Calculated properties

When Heusler GaTiNi2 is calculated with r2SCAN, the mean phonon frequency (Ni) is 143 cm-1, the mean phonon frequency (Ti) is 236 cm-1 and the mean phonon frequency (Ga) is 178 cm-1. When CoSO4·H2O (C2/c) is calculated with r2SCAN+U, the mean phonon frequency (Co) is 202 cm-1, the mean phonon frequency (H) is 1699 cm-1, the mean phonon frequency (S) is 686 cm-1 and the mean phonon frequency (O) is 503 cm-1. We ran r2SCAN+rVV10 on MnCs4Se4 (Ccce) and found that its mean phonon frequency (Cs) is 53 cm-1, its mean phonon frequency (Mn) is 221 cm-1 and its mean phonon frequency (Se) is 97 cm-1. When B2AsP (P-4m2) is calculated with r2SCAN, the mean phonon frequency (B) is 661 cm-1, the mean phonon frequency (As) is 248 cm-1 and the mean phonon frequency (P) is 404 cm-1. We ran r2SCAN on KClO3 phase II (R3m) and found that its mean phonon frequency (K) is 109 cm-1, its mean phonon frequency (Cl) is 486 cm-1 and its mean phonon frequency (O) is 409 cm-1. We ran r2SCAN on PtZnMgO4 (Imma) and found that its mean phonon frequency (Mg) is 354 cm-1, its mean phonon frequency (Zn) is 179 cm-1, its mean phonon frequency (Pt) is 203 cm-1 and its mean phonon frequency (O) is 494 cm-1. When Rb2Li14Pb3O14 (Immm) is calculated with r2SCAN, the mean phonon frequency (Rb) is 75 cm-1, the mean phonon frequency (Li) is 441 cm-1, the mean phonon frequency (Pb) is 137 cm-1 and the mean phonon frequency (O) is 372 cm-1. We ran r2SCAN+U on Ta2CoO6 (P42/mnm) and found that its mean phonon frequency (Co) is 197 cm-1, its mean phonon frequency (Ta) is 166 cm-1 and its mean phonon frequency (O) is 454 cm-1. When Cr2CaBa2O6 (I4/mmm) is calculated with r2SCAN+U, the mean phonon frequency (Ba) is 117 cm-1, the mean phonon frequency (Ca) is 211 cm-1, the mean phonon frequency (Cr) is 298 cm-1 and the mean phonon frequency (O) is 371 cm-1. We ran r2SCAN on MgMnSc4S8 (R3m) and found that its mean phonon frequency (Mg) is 249 cm-1, its mean phonon frequency (Mn) is 132 cm-1, its mean phonon frequency (Sc) is 209 cm-1 and its mean phonon frequency (S) is 231 cm-1. We ran r2SCAN on Zn4KSbO7 (P63mc) and found that its mean phonon frequency (K) is 114 cm-1, its mean phonon frequency (Zn) is 194 cm-1, its mean phonon frequency (Sb) is 233 cm-1 and its mean phonon frequency (O) is 440 cm-1. We ran r2SCAN on VCr2S4 (Cm) and found that its mean phonon frequency (Cr) is 215 cm-1, its mean phonon frequency (V) is 211 cm-1 and its mean phonon frequency (S) is 275 cm-1. We ran r2SCAN on LiO8 (R-3m) and found that its mean phonon frequency is 358 cm-1, its Debye temperature of the mean phonon frequency is 687 K, its widest phonon gap is 905 cm-1, its zero point energy is 66.6 meV/atom and its isochoric specific heat at 298 K is 1.33 J/(g K). When pseudowollastonite-type BaGeO3 is calculated with r2SCAN, the mean phonon frequency (Ba) is 101 cm-1, the mean phonon frequency (Ge) is 293 cm-1 and the mean phonon frequency (O) is 420 cm-1. We ran r2SCAN on Ru2Y5O12 (C2/m) and found that its mean phonon frequency (Y) is 189 cm-1, its mean phonon frequency (Ru) is 266 cm-1 and its mean phonon frequency (O) is 429 cm-1. We ran r2SCAN+U on NiN3O9 (Ima2) and found that its mean phonon frequency is 551 cm-1, its Debye temperature of the mean phonon frequency is 1057 K, its widest phonon gap is 286 cm-1, its zero point energy is 102.5 meV/atom and its isochoric specific heat at 298 K is 0.812 J/(g K). When D023 InPd3 is calculated with r2SCAN, the mean phonon frequency (Pd) is 131 cm-1 and the mean phonon frequency (In) is 126 cm-1. When CrTl2O4 (C2/m) is calculated with r2SCAN, the mean phonon frequency (Tl) is 45 cm-1, the mean phonon frequency (Cr) is 432 cm-1 and the mean phonon frequency (O) is 392 cm-1. When AlLiNa2P2 (Cmce) is calculated with r2SCAN, the mean phonon frequency (Na) is 148 cm-1, the mean phonon frequency (Li) is 373 cm-1, the mean phonon frequency (Al) is 299 cm-1 and the mean phonon frequency (P) is 245 cm-1. We ran r2SCAN on Zr9S2 (I41/amd) and found that its mean phonon frequency (Zr) is 147 cm-1 and its mean phonon frequency (S) is 272 cm-1. We ran r2SCAN on CuBa2O3 (Immm) and found that its mean phonon frequency (Ba) is 108 cm-1, its mean phonon frequency (Cu) is 206 cm-1 and its mean phonon frequency (O) is 314 cm-1. We ran r2SCAN+rVV10 on MnMg4Te4S (I-4) and found that its mean phonon frequency (Mg) is 232 cm-1, its mean phonon frequency (Mn) is 158 cm-1, its mean phonon frequency (Te) is 96 cm-1 and its mean phonon frequency (S) is 227 cm-1. When Sr3Fe2O5Cl2 (I4/mmm) is calculated with r2SCAN+U, the mean phonon frequency (Sr) is 129 cm-1, the mean phonon frequency (Fe) is 264 cm-1, the mean phonon frequency (O) is 375 cm-1 and the mean phonon frequency (Cl) is 162 cm-1. We ran r2SCAN on orthorhombic SnTi3 and found that its mean phonon frequency (Ti) is 193 cm-1 and its mean phonon frequency (Sn) is 139 cm-1.